{"formula": "clean Si(100)-p(2×2) with buckled dimers", "case": "Si atom (bonded to 2 H and 2 I) of intact adsorbed SiH2I2, surface coverage 0.85 nm⁻²", "xc": "PBEsol ΔSCF on r2SCAN+rVV10 geometries", "remark": "its lab check passed, but had no case like this; at best metastable, as a reacted form is lower; less sure, as electrons probably drifted into a level that the hole pulls down", "Si 2p3/2 XPS peak position on a binding-energy scale zeroed at the adsorbate-free surface's vacuum level and calibrated with one measured line [eV]": 106.73, "Si 2p3/2 binding energy shift relative to the substrate peak [eV]": 2.39}
{"formula": "α-cristobalite SiO2(101) with 4.9 single silanols per nm²", "case": "Si atom (in C4H11NSi; bonded to H and N, and to O of the surface) of the adsorbed product of the step O-SiH2(NEt2)* + H → O-SiH(NEt2)* + H2 (earlier: SiH2(NEt2)2 binds at O-H and loses NEt2 as HNEt2), coverage 0.61 per nm²", "xc": "PBEsol ΔSCF on r2SCAN+rVV10 geometries", "remark": "its lab check passed, but had no case like this; the product may have lower forms", "Si 2p3/2 XPS peak position on a binding-energy scale zeroed at the adsorbate-free surface's vacuum level and calibrated with one measured line [eV]": 106.97, "Si 2p3/2 binding energy shift relative to the substrate peak [eV]": -1.43}
{"formula": "bare Ru(0001) slab", "case": "Si atom (in C4H10NSi; bonded to H and N, and to 3 Ru of the surface) of reacted SiH3(NEt2) (split into C4H10NSi (on Ru) and 3 × H (on Ru)), surface coverage 0.99 nm⁻²", "xc": "r2SCAN ΔSCF on r2SCAN+rVV10 geometries", "remark": "its lab check passed, but had no case like this; other products may be lower", "Si 2p3/2 XPS peak position on a Fermi-referenced binding-energy scale calibrated with one measured line [eV]": 99.30}
{"formula": "bare NiSi(010), in the setting Pnma, whose b is the shortest axis", "case": "surface Si atom (bonded to 4 Ni and Si, and to C of the adsorbate; 0.1 Å below the adsorbate-free surface's top heavy atom) beside intact adsorbed W(CO)6, coverage 0.89 per nm²", "xc": "RPBE ΔSCF on r2SCAN+rVV10 geometries", "remark": "its lab check passed, but had no case like this; the thin slab distorts; the surface is metastable, as it has a lower form; a bond of the surface opens", "Si 2p3/2 XPS peak position on a Fermi-referenced binding-energy scale calibrated with one measured line [eV]": 99.47, "Si 2p3/2 binding energy shift relative to the substrate peak [eV]": -0.21}
{"formula": "(111)-oriented CoSi2 with a bare surface ending in the atomic planes Si, Co, Si", "case": "surface Si atom (bonded to 3 Co and 3 Si, and to C of the adsorbate; level with the adsorbate-free surface's top heavy atom) beside intact adsorbed CH2, surface coverage 0.91 nm⁻²", "xc": "r2SCAN ΔSCF on r2SCAN+rVV10 geometries", "remark": "its lab check passed, but had no case like this", "Si 2p3/2 XPS peak position on a Fermi-referenced binding-energy scale calibrated with one measured line [eV]": 98.85, "Si 2p3/2 binding energy shift relative to the substrate peak [eV]": -0.54, "initial-state contribution to the substrate-referenced silicon 2p3/2 binding-energy shift [eV]": -0.58, "screening component of the substrate-referenced silicon 2p3/2 binding-energy shift [eV]": 0.04}
{"formula": "β-Si3N4(0001) termination carrying 6.0 NH2 + 6.0 NH per nm²", "case": "surface Si atom (bonded to 3 N, and to Si of the adsorbate; 1.4 Å below the adsorbate-free surface's top heavy atom) beside reacted SiCl2 (turned into Cl2H2NSi (with NH2 from the slab, on Si)), surface coverage 0.67 nm⁻²", "xc": "HSE06 ΔSCF on r2SCAN+rVV10 geometries", "remark": "its lab check passed, but had no case like this; other products may be lower", "Si 2p3/2 XPS peak position on a binding-energy scale zeroed at the adsorbate-free surface's vacuum level and calibrated with one measured line [eV]": 104.60, "Si 2p3/2 binding energy shift relative to the substrate peak [eV]": -0.08}
{"formula": "bare RuAl (110) substrate", "case": "Si atom (bonded to 4 Br) of intact adsorbed SiBr4, surface coverage 1.00 nm⁻²", "xc": "PBEsol ΔSCF on r2SCAN+rVV10 geometries", "remark": "its lab check passed, but had no case like this; at best metastable, as a reacted form is lower", "Si 2p3/2 XPS peak position on a Fermi-referenced binding-energy scale calibrated with one measured line [eV]": 102.22}
{"formula": "(0001)-oriented α-Al2O3 with its surface hydroxylated to 15.3 bridging OH per nm²", "case": "Si atom (in C6H15O3Si; bonded to 3 O, and to O of the surface) of the adsorbed product of the step O-H* + Si(OEt)4 → O-Si(OEt)3* + EtOH, surface coverage 0.73 nm⁻²", "xc": "r2SCAN ΔSCF on r2SCAN+rVV10 geometries", "remark": "its lab check passed, but had no case like this; the product may have lower forms", "Si 2p3/2 XPS peak position on a binding-energy scale zeroed at the adsorbate-free surface's vacuum level and calibrated with one measured line [eV]": 106.82}
{"formula": "clean monoclinic HfO2(-111) slab", "case": "Si atom (bonded to N and 3 C; one of 2 alike) of intact adsorbed SiMe3(NHSiMe3), surface coverage 0.76 nm⁻²", "xc": "r2SCAN ΔSCF on r2SCAN+rVV10 geometries", "remark": "its lab check passed, but had no case like this; at best metastable, as a reacted form is lower", "Si 2p3/2 XPS peak position on a binding-energy scale zeroed at the adsorbate-free surface's vacuum level and calibrated with one measured line [eV]": 106.38}
{"formula": "gaseous tetrakis(dimethylamino)silane (Si(NMe2)4)", "case": "Si atom (bonded to 4 N), free molecule", "xc": "RPBE ΔSCF on r2SCAN+rVV10 geometries", "Si 2p3/2 BE (vs. E_vac, one-point calibration to experiment) [eV]": 106.00, "XPS chemical shift of Si 2p3/2 vs. Si bonded to 4 H in SiH4(g) [eV]": -1.10}
{"formula": "bare W(110) slab", "case": "Si atom (in H7NSi3; bonded to 2 H and N, and to 2 W of the surface; Si-N 1.83 Å, Si-surface W 2.51 to 2.70 Å) of reacted trisilylamine (split into H8NSi3 (on W) and H (on W)), surface coverage 0.88 nm⁻²", "xc": "r2SCAN ΔSCF on r2SCAN+rVV10 geometries", "remark": "its lab check passed, but had no case like this; other products may be lower", "Si 2p3/2 XPS peak position on a Fermi-referenced binding-energy scale calibrated with one measured line [eV]": 100.10}
{"formula": "bare Cu(111) slab", "case": "Si atom (bonded to H and 3 C) of intact adsorbed SiHMe3, surface coverage 1.14 nm⁻²", "xc": "RPBE ΔSCF on r2SCAN+rVV10 geometries", "remark": "its lab check passed, but had no case like this", "Si 2p3/2 XPS peak position on a Fermi-referenced binding-energy scale calibrated with one measured line [eV]": 100.28}
{"formula": "clean C54-TiSi2(001)", "case": "surface Si atom (bonded to 2 Si and 4 Ti, and to O of the adsorbate; level with the adsorbate-free surface's top heavy atom) beside intact adsorbed O2, surface coverage 0.64 nm⁻²", "xc": "PBEsol ΔSCF on r2SCAN+rVV10 geometries", "remark": "its lab check passed, but had no case like this; the thin slab distorts; the surface is metastable, as it has a lower form; at best metastable, as a reacted form is lower", "Si 2p3/2 XPS peak position on a Fermi-referenced binding-energy scale calibrated with one measured line [eV]": 99.91, "Si 2p3/2 binding energy shift relative to the substrate peak [eV]": 0.75}
{"formula": "dimerized (100) surface of Si0.5Ge0.5 with (2×1) periodicity and one hydrogen atom adsorbed on each dimer atom", "case": "surface Si atom (bonded to 2 Si and Ge, and to F of the adsorbate; 2.9 Å below the adsorbate-free surface's top heavy atom) beside reacted ClF3 (split into Cl (on Si) and 3 × F (on Si)), surface coverage 0.82 nm⁻²", "xc": "PBEsol ΔSCF on r2SCAN+rVV10 geometries", "remark": "one random arrangement of the alloy; other products may be lower", "Si 2p3/2 XPS peak position on a binding-energy scale zeroed at the adsorbate-free surface's vacuum level and calibrated with one measured line [eV]": 105.00, "Si 2p3/2 binding energy shift relative to the substrate peak [eV]": 0.92}
{"formula": "bare Rh(111) slab", "case": "Si atom (in SiH; bonded to H, and to 3 Rh of the surface) of reacted SiH4 (split into SiH (on Rh) and 3 × H (on Rh)), surface coverage 1.01 nm⁻²", "xc": "r2SCAN ΔSCF on r2SCAN+rVV10 geometries", "remark": "its lab check passed, but had no case like this; other products may be lower", "Si 2p3/2 XPS peak position on a Fermi-referenced binding-energy scale calibrated with one measured line [eV]": 99.09}
{"formula": "p(2×2)-O/Ir(111) (0.25 ML, fcc hollow)", "case": "Si atom (in C6H15O3Si; bonded to 3 O, and to O of the surface) of reacted Si(OEt)4 (split into C6H15O3Si (on Ir and O) and C2H5O (on Ir)), surface coverage 0.98 nm⁻²", "xc": "PBEsol ΔSCF on r2SCAN+rVV10 geometries", "remark": "its lab check passed, but had no case like this; other products may be lower", "Si 2p3/2 XPS peak position on a Fermi-referenced binding-energy scale calibrated with one measured line [eV]": 101.26}